Within r2SCAN, silicon(IV) oxide (space group #46) (+1.5% biaxial strain in the (100) plane) (remark: doubtful) is found to have a harmonic mean of the directional hole effective masses of 3.955 m_e.

Within PBE, AgCuIn2Se2S2 (space group #81) (+0.8% biaxial strain in the (100) plane) is found to have a strain-induced change in total energy of 0.425 meV atom⁻¹ and a half-trace of the in-plane stress tensor (compression negative) of 0.383 GPa.